DFT results

compound	symmetry	functional	result
HfCoRu2B	P4/mmm	r2SCAN	DOS(E_F) (with SOC) 0.41 per eV per atom; spin-orbit-corrected cohesive energy E_coh 6.29 eV/atom
tetragonal YAgSb₂	P4/nmm	r2SCAN	DOS(E_F) (with SOC) 0.25 per eV per atom